DFT results

an optimally tuned hybrid (PBE-based, with a spin-orbit correction) predicts that NaAg4F5 in I4/m has a calculated difference between the minimum direct gap and the fundamental gap with the optimally tuned hybrid functional of 0.05 eV. an optimally tuned hybrid (PBE-based, with a spin-orbit correction) predicts that monoclinic Sr2Sc2O5 in #12 has a calculated difference between the minimum direct gap and the fundamental gap with the optimally tuned hybrid functional of 0.03 eV. an optimally tuned hybrid (PBE-based, with a spin-orbit correction) predicts that cubic ordered Mg0.75Hg0.25S in #215 has a calculated difference between the minimum direct gap and the fundamental gap with the optimally tuned hybrid functional of 0.00 eV. an optimally tuned hybrid (PBE-based, with a spin-orbit correction) predicts that monoclinic Bi2(SeO4)(TeO3)2 in #15 has a calculated difference between the minimum direct gap and the fundamental gap with the optimally tuned hybrid functional of 0.12 eV. an optimally tuned hybrid (PBE-based, with a spin-orbit correction) gives monoclinic MgGa2SnN4 in #7 a calculated difference between the minimum direct gap and the fundamental gap with the optimally tuned hybrid functional of 0.00 eV. an optimally tuned hybrid (PBE-based) gives Na4TiO4 in P-1 a calculated difference between the minimum direct gap and the fundamental gap with the optimally tuned hybrid functional of 0.06 eV, a tuned percentage of short-range HF exchange of 27.5 % and a second central moment of the Wannier function used in the tuning procedure of 1.05 Å². an optimally tuned hybrid (PBE-based, with a spin-orbit correction) gives bixbyite In2O3 in Ia-3 a calculated difference between the minimum direct gap and the fundamental gap with the optimally tuned hybrid functional of 0.00 eV. an optimally tuned hybrid (PBE-based, with a spin-orbit correction) predicts that Bi2ClF5 in Immm has a calculated difference between the minimum direct gap and the fundamental gap with the optimally tuned hybrid functional of 0.04 eV. an optimally tuned hybrid (PBE-based, with a spin-orbit correction) predicts that tetragonal Ag2CuNbTe4 in #111 has a calculated difference between the minimum direct gap and the fundamental gap with the optimally tuned hybrid functional of 0.54 eV. an optimally tuned hybrid (PBE-based, with a spin-orbit correction) predicts that Mg3WN4 in Pmn21 has a calculated difference between the minimum direct gap and the fundamental gap with the optimally tuned hybrid functional of 0.07 eV. an optimally tuned hybrid (PBE-based) predicts that cubic Mg6SiO8 in #225 has a calculated difference between the minimum direct gap and the fundamental gap with the optimally tuned hybrid functional of 0.02 eV, a tuned percentage of short-range HF exchange of 34.5 % and a second central moment of the Wannier function used in the tuning procedure of 0.85 Å². an optimally tuned hybrid (PBE-based) gives Th2S3-type Ti2O3 in #62 a calculated difference between the minimum direct gap and the fundamental gap with the optimally tuned hybrid functional of 0.09 eV, a tuned percentage of short-range HF exchange of 4.2 % and a second central moment of the Wannier function used in the tuning procedure of 5.24 Å². an optimally tuned hybrid (PBE-based) gives K2Ti2O5 in C2/m a calculated difference between the minimum direct gap and the fundamental gap with the optimally tuned hybrid functional of 0.02 eV, a tuned percentage of short-range HF exchange of 24.8 % and a second central moment of the Wannier function used in the tuning procedure of 1.12 Å². an optimally tuned hybrid (PBE-based, with a spin-orbit correction) gives gahnite (ZnAl2O4) a calculated difference between the minimum direct gap and the fundamental gap with the optimally tuned hybrid functional of 0.00 eV. an optimally tuned hybrid (PBE-based, with a spin-orbit correction) gives rhombohedral BaPtF6 in #148 a calculated difference between the minimum direct gap and the fundamental gap with the optimally tuned hybrid functional of 0.11 eV. an optimally tuned hybrid (PBE-based) predicts that anatase (TiO2) has a calculated difference between the minimum direct gap and the fundamental gap with the optimally tuned hybrid functional of 0.34 eV, a tuned percentage of short-range HF exchange of 20.6 % and a second central moment of the Wannier function used in the tuning procedure of 1.12 Å².